Calculated properties

formula  space group  theory  remark  K/G  longitudinal wave velocity [km s⁻¹]  transverse speed of sound [km s⁻¹]  average sound velocity [km s⁻¹]  Θ$_D$ [K]  minimum lattice thermal conductivity κ$_{min}$ [W/m·K]
AlGaNiO$_4$  #74  r²SCAN+U  -  2.07  8.16  4.42  4.94  690  2.1
Sc6NiRh5  Immm  DFT (r2SCAN)  metallic, and in good metals electrons carry most of the heat  2.96  5.42  2.62  2.94  344  0.92
CuRu$_4$Zr$_5$  #123  DFT (r2SCAN)  metallic, and in good metals electrons carry most of the heat  2.29  5.58  2.93  3.28  378  0.95
Pd$_4$RhSc$_5$  #123  DFT (r2SCAN)  metallic, and in good metals electrons carry most of the heat  3.26  5.01  2.34  2.63  301  0.80